First-principles data

An ordered monolayer of the aminosilane C14H16F17NSi (O-H* + R-SiMe2(NMe2) → O-SiMe2R* + HNMe2, R = 1H,1H,2H,2H-perfluorodecyl) on hydroxylated m-HfO2(-111), 2.3 terminal OH nm⁻² and 2.3 bridging OH nm⁻² (areal density 2.29 nm⁻², 1-molecule supercell) was studied in BEEF-vdW on rev-vdW-DF2 geometries (remark: not checked against measurements), where its reaction energy per molecule (from the uncoated surface and the gas, negative if favourable) equals -1.61 eV. An ordered monolayer of the alkyne C12H5F17 (Si-H* + R-C≡CH → Si-CH=CHR*, R = 1H,1H,2H,2H-perfluorodecyl) on Si(110), with one H on each top Si atom (2.39 molecules per nm², 1 per cell) was studied in r²SCAN+rVV10 on rev-vdW-DF2 geometries (remark: not checked against measurements), where its reaction energy per molecule (from the uncoated surface and the gas, negative if favourable) equals -2.82 eV. Within BEEF-vdW on rev-vdW-DF2 geometries, an ordered monolayer of the carboxylic acid C9H18O2 (R-COOH → RCOO* + ½ H2, R = octyl) on clean Ir(111) (areal density 4.49 nm⁻², 2-molecule supercell) (remark: not checked against measurements; a thicker slab probably binds a little more strongly) is found to have a reaction energy per molecule (from the uncoated surface and the gas, negative if favourable) of -0.98 eV. Within BEEF-vdW on rev-vdW-DF2 geometries, an ordered monolayer of C6H6O (R-OH → RO* + ½ H2, R = phenyl) on clean TiN(100) (areal density 3.74 nm⁻², 1-molecule supercell) (remark: not checked against measurements) is found to have a reaction energy per molecule (from the uncoated surface and the gas, negative if favourable) of -1.42 eV and a work function of the uncoated surface of 3.15 eV. An ordered monolayer of the aminosilane C16H37NSi (O-H* + R-SiMe2(NMe2) → O-SiMe2R* + HNMe2, R = dodecyl) on hydroxylated rutile SnO2(110), with 4.7 terminal OH and 4.7 bridging OH per nm² (2.33 molecules per nm², 1 per cell) was studied in optB88-vdW on rev-vdW-DF2 geometries (remark: not checked against measurements; sensitive to the slab's thickness), where its reaction energy per molecule (from the uncoated surface and the gas, negative if favourable) equals -2.01 eV. Within r²SCAN+rVV10 on rev-vdW-DF2 geometries, an ordered monolayer of the carboxylic acid C8H8O2 (R-COOH → RCOO* + H*, R = benzyl, H* on a surface anion) on clean Cu2O(111) (areal density 4.84 nm⁻², 3-molecule supercell) (remark: not checked against measurements; a non-stoichiometric surface may be more stable; not every molecule is bonded to the surface; protons moved, so the layer isn't quite the equation's product; includes a rearrangement of the surface) is found to have a reaction energy per molecule (from the uncoated surface and the gas, negative if favourable) of -1.82 eV. An ordered monolayer of the amine C18H39N (R-NH2 → RNH2*, R = octadecyl) on clean Ti(0001) (areal density 3.85 nm⁻², 2-molecule supercell) was studied in BEEF-vdW on rev-vdW-DF2 geometries (remark: not checked against measurements; r2SCAN+rVV10's magnetism here may be an artefact; without spin, though the layer may be magnetic), where its reaction energy per molecule (from the uncoated surface and the gas, negative if favourable) equals -1.99 eV. An ordered monolayer of the carboxylic acid C5H10O2 (R-COOH → RCOO* + ½ H2, R = butyl) on clean Ta(110) (areal density 3.72 nm⁻², 2-molecule supercell) was studied in optB88-vdW on rev-vdW-DF2 geometries (remark: not checked against measurements; a carboxylate has bent over, and binds through its carbon too), where its reaction energy per molecule (from the uncoated surface and the gas, negative if favourable) equals -3.86 eV. An ordered monolayer of the thiol C12H10S (R-SH → RS* + H*, R = biphenyl-4-yl, H* on a surface anion) on clean GaN(10-10) (areal density 2.43 nm⁻², 2-molecule supercell) was studied in r²SCAN+rVV10 on rev-vdW-DF2 geometries (remark: not checked against measurements), where its reaction energy per molecule (from the uncoated surface and the gas, negative if favourable) equals -3.74 eV. An ordered monolayer of the thiol C12H23F3S (R-SH → RS* + H*, R = 12,12,12-trifluorododecyl, H* on a surface anion) on bare AlN(10-10) (4.32 molecules per nm², 2 per cell) was studied in optB88-vdW on rev-vdW-DF2 geometries (remark: not checked against measurements), where its reaction energy per molecule (from the uncoated surface and the gas, negative if favourable) equals -4.40 eV. An ordered monolayer of the carboxylic acid C11H5F17O2 (R-COOH → RCOO* + ½ H2, R = 1H,1H,2H,2H-perfluorodecyl) on clean Pt(111) (areal density 2.5 nm⁻², 1-molecule supercell) was studied in BEEF-vdW on rev-vdW-DF2 geometries (remark: not checked against measurements), where its reaction energy per molecule (from the uncoated surface and the gas, negative if favourable) equals -0.75 eV and its work function of the uncoated surface equals 5.92 eV. An ordered monolayer of the amine C12H27N (R-NH2 → RNH2*, R = dodecyl) on clean Re(0001) (areal density 3.81 nm⁻², 1-molecule supercell) was studied in rev-vdW-DF2 (remark: not checked against measurements), where its reaction energy per molecule (from the uncoated surface and the gas, negative if favourable) equals -2.04 eV, its reaction energy per area (from the uncoated surface and the gas, negative if favourable) equals -7.8 eV/nm² and its work function of the uncoated surface equals 5.27 eV. An ordered monolayer of the carboxylic acid C13H23F3O2 (R-COOH → RCOO* + H*, R = 12,12,12-trifluorododecyl, H* on a surface anion) on clean rutile TiO2(110) slab (areal density 3.49 nm⁻², 2-molecule supercell) was studied in BEEF-vdW on rev-vdW-DF2 geometries (remark: not checked against measurements; sensitive to the slab's thickness), where its reaction energy per molecule (from the uncoated surface and the gas, negative if favourable) equals -2.02 eV. An ordered monolayer of the thiol C6H5F9S (R-SH → RS* + ½ H2, R = 1H,1H,2H,2H-perfluorohexyl) on clean RuAl(110) (areal density 2.28 nm⁻², 2-molecule supercell) was studied in BEEF-vdW on rev-vdW-DF2 geometries (remark: not checked against measurements; r2SCAN+rVV10's magnetism here may be an artefact), where its reaction energy per molecule (from the uncoated surface and the gas, negative if favourable) equals -2.18 eV and its work function of the uncoated surface equals 4.92 eV. An ordered monolayer of the alcohol C18H38O (R-OH → RO* + H*, R = octadecyl, H* on a surface anion) on bare w-ZnO(10-10) (areal density 2.98 nm⁻², 1-molecule supercell) was studied in rev-vdW-DF2 (remark: not checked against measurements), where its reaction energy per molecule (from the uncoated surface and the gas, negative if favourable) equals -2.79 eV and its reaction energy per area (from the uncoated surface and the gas, negative if favourable) equals -8.3 eV/nm². An ordered monolayer of the thiol C18H38S (R-SH → RS* + ½ H2, R = octadecyl) on clean Nb(110) (areal density 5.21 nm⁻², 2-molecule supercell) was studied in r²SCAN+rVV10 on rev-vdW-DF2 geometries (remark: not checked against measurements), where its reaction energy per molecule (from the uncoated surface and the gas, negative if favourable) equals -4.25 eV and its work function of the uncoated surface equals 4.67 eV. Within BEEF-vdW on rev-vdW-DF2 geometries, an ordered monolayer of the aminosilane C22H49NSi (O-H* + R-SiMe2(NMe2) → O-SiMe2R* + HNMe2, R = octadecyl) on hydroxylated alpha-phase Al2O3 (1-102) carrying terminal OH at 4.1 nm⁻² and bridging OH at 4.1 nm⁻² (areal density 2.74 nm⁻², 2-molecule supercell) (remark: not checked against measurements) is found to have a reaction energy per molecule (from the uncoated surface and the gas, negative if favourable) of -1.88 eV. An ordered monolayer of the carboxylic acid C12H25NO2 (R-COOH → RCOO* + ½ H2, R = 11-aminoundecyl) on clean Mo(110) (areal density 4.77 nm⁻², 1-molecule supercell) was studied in r²SCAN+rVV10 on rev-vdW-DF2 geometries (remark: not checked against measurements; a carboxylate has bent over, and binds through its carbon too), where its reaction energy per molecule (from the uncoated surface and the gas, negative if favourable) equals -3.45 eV. Within optB88-vdW on rev-vdW-DF2 geometries, an ordered monolayer of the carboxylic acid C7H6O2 (R-COOH → RCOO* + ½ H2, R = phenyl) on bare Rh(111) (4.6 molecules per nm², 2 per cell) (remark: not checked against measurements) is found to have a reaction energy per molecule (from the uncoated surface and the gas, negative if favourable) of -1.40 eV. An ordered monolayer of the carboxylic acid C13H10O2 (R-COOH → RCOO* + ½ H2, R = biphenyl-4-yl) on bare Ag(111) (3.47 molecules per nm², 1 per cell) was studied in r²SCAN+rVV10 on rev-vdW-DF2 geometries (remark: not checked against measurements), where its reaction energy per molecule (from the uncoated surface and the gas, negative if favourable) equals -1.12 eV and its work function of the uncoated surface equals 4.51 eV. An ordered monolayer of the thiol C12H26S (R-SH → RS* + H*, R = dodecyl, H* on a surface anion) on clean RuO2(110) (areal density 5.1 nm⁻², 2-molecule supercell) was studied in BEEF-vdW on rev-vdW-DF2 geometries (remark: not checked against measurements; r2SCAN+rVV10's magnetism here may be an artefact; a packing that reacted further is lower, so the layer may not last; without spin, though the layer may be magnetic), where its reaction energy per molecule (from the uncoated surface and the gas, negative if favourable) equals -2.17 eV. Within r²SCAN+rVV10 on rev-vdW-DF2 geometries, an ordered monolayer of the thiol C10H5F17S (R-SH → RS* + H*, R = 1H,1H,2H,2H-perfluorodecyl, H* on a surface anion) on uncoated hexagonal La2O3 (0001) (areal density 3.74 nm⁻², 2-molecule supercell) (remark: not checked against measurements; includes a rearrangement of the surface) is found to have a reaction energy per molecule (from the uncoated surface and the gas, negative if favourable) of -2.34 eV. Within rev-vdW-DF2, an ordered monolayer of the carboxylic acid C7HF5O2 (R-COOH → RCOO* + ½ H2, R = pentafluorophenyl) on clean Al(111) (areal density 4.15 nm⁻², 2-molecule supercell) (remark: not checked against measurements; a thicker slab binds a little more weakly) is found to have a reaction energy per molecule (from the uncoated surface and the gas, negative if favourable) of -2.31 eV and a reaction energy per area (from the uncoated surface and the gas, negative if favourable) of -9.6 eV/nm². An ordered monolayer of the thiol C4H10S (R-SH → RS* + ½ H2, R = butyl) on clean Pd(111) (areal density 5.09 nm⁻², 1-molecule supercell) was studied in rev-vdW-DF2 (remark: not checked against measurements; r2SCAN+rVV10's magnetism here may be an artefact), where its reaction energy per molecule (from the uncoated surface and the gas, negative if favourable) equals -1.74 eV, its reaction energy per area (from the uncoated surface and the gas, negative if favourable) equals -8.8 eV/nm² and its work function of the uncoated surface equals 5.57 eV. Within BEEF-vdW on rev-vdW-DF2 geometries, an ordered monolayer of the thiol C11H22S (R-SH → RS* + ½ H2, R = undec-10-enyl) on clean Cu(100) (areal density 4.51 nm⁻², 2-molecule supercell) (remark: not checked against measurements; without the metal adatoms that real thiolates bind) is found to have a reaction energy per molecule (from the uncoated surface and the gas, negative if favourable) of -1.73 eV. An ordered monolayer of the carboxylic acid C5H10O2 (R-COOH → RCOO* + ½ H2, R = butyl) on clean Ni(111) (areal density 3.85 nm⁻², 1-molecule supercell) was studied in optB88-vdW on rev-vdW-DF2 geometries (remark: not checked against measurements), where its reaction energy per molecule (from the uncoated surface and the gas, negative if favourable) equals -1.36 eV. An ordered monolayer of the sulfonic acid C18H38O3S (R-SO3H → RSO3* + H*, R = octadecyl, H* on a surface anion) on pristine m-ZrO2(001) (areal density 3.73 nm⁻², 1-molecule supercell) was studied in optB88-vdW on rev-vdW-DF2 geometries (remark: not checked against measurements; the surface may rebuild to a lower form), where its reaction energy per molecule (from the uncoated surface and the gas, negative if favourable) equals -4.97 eV. An ordered monolayer of the alcohol C8H18O (R-OH → RO* + H*, R = octyl, H* on a surface anion) on clean β-Ga2O3 (010) surface (areal density 1.46 nm⁻², 1-molecule supercell) was studied in BEEF-vdW on rev-vdW-DF2 geometries (remark: not checked against measurements; the uncoated surface has a lower, rebuilt form; includes a rearrangement of the surface), where its reaction energy per molecule (from the uncoated surface and the gas, negative if favourable) equals -2.86 eV. Within BEEF-vdW on rev-vdW-DF2 geometries, an ordered monolayer of the amine C6H7N (R-NH2 → RNH2*, R = phenyl) on bare tetragonal SrTiO3(001), TiO2-ended (areal density 4.95 nm⁻², 3-molecule supercell) (remark: not checked against measurements; not every molecule is bonded to the surface) is found to have a reaction energy per molecule (from the uncoated surface and the gas, negative if favourable) of -0.75 eV. An ordered monolayer of the thiol C18H38S (R-SH → RS* + ½ H2, R = octadecyl) on bare WC(0001), ending in W (areal density 5.47 nm⁻², 2-molecule supercell) was studied in rev-vdW-DF2 (remark: not checked against measurements), where its reaction energy per molecule (from the uncoated surface and the gas, negative if favourable) equals -3.64 eV, its reaction energy per area (from the uncoated surface and the gas, negative if favourable) equals -19.9 eV/nm² and its work function of the uncoated surface equals 5.15 eV. An ordered monolayer of the amine C18H39N (R-NH2 → RNH2*, R = octadecyl) on clean Ru(0001) (areal density 3.97 nm⁻², 1-molecule supercell) was studied in optB88-vdW on rev-vdW-DF2 geometries (remark: not checked against measurements), where its reaction energy per molecule (from the uncoated surface and the gas, negative if favourable) equals -3.21 eV. An ordered monolayer of the silanetriol C11H26O3Si (O-H* + R-Si(OH)3 → O-Si(OH)2R* + H2O, R = undecyl) on 4H-SiC(0001), with one OH on each top Si atom (areal density 3.49 nm⁻², 2-molecule supercell) was studied in rev-vdW-DF2 (remark: not checked against measurements; on the hexagonally stacked one of this polytype's two terraces; the silanes aren't cross-linked), where its reaction energy per molecule (from the uncoated surface and the gas, negative if favourable) equals -1.28 eV and its reaction energy per area (from the uncoated surface and the gas, negative if favourable) equals -4.5 eV/nm².